crystal, space group, case, theory, result, experiment
Ca3LaH9, Cm, -, DFT-r2SCAN, bulk modulus 48 GPa, -
tetragonal Cd2GeP4Si, I-4, Pb substitutional on Cd, the study of a defect in DD-RSH-CAM (with r2SCAN's lattice and size correction), "defect's donor level by DD-RSH-CAM, below the conduction-band bottom 1.08 eV; defect's deepest level by DD-RSH-CAM, from the nearer band edge 1.04 eV", -
hexagonal B3C13K2, P6/mmm, -, DFT-r2SCAN, shear modulus 64 GPa; Young's modulus 159 GPa, -
orthorhombic GeLaPb, Cmcm, -, DFT-r2SCAN, shear modulus 28 GPa; Young's modulus 73 GPa, -
orthorhombic CsP3Si17, Pmmn, -, DFT-HSE06, calculated band gap 1.0 eV, -
GaAs, Pnma, (010) surface, r2SCAN+rVV10, surface energy 0.6 J/m2, "GaAs (F-43m): surface energy 0.87 J/m² ((110) face, fracture energy, fracture experiments)"
CsTh2TeSe2, P-3m1, (0001) surface, DFT-r2SCAN, surface energy 0.3 J/m2, -
NaCaSb, Pnma, -, r2SCAN+rVV10, net magnetic moment 0.0 μB/atom, -